{"formula": "amorphous MoO3 with 4.1 OH per nm² (a model of molybdenum's native oxide), carrying the product of MoOCl4 → MoOCl3* + Cl*", "case": "reaction MoOCl3* + H2 → MoHCl3(OH)*, slab cell with a surface area of 1.46 nm²", "xc": "r2SCAN+rVV10", "remark": "one patch of a glass that a learned potential made; the precursor's own reaction is doubtful", "newly formed H-O bond length in the product [Å]": 0.96, "newly formed Mo-H bond length in the product [Å]": 1.63}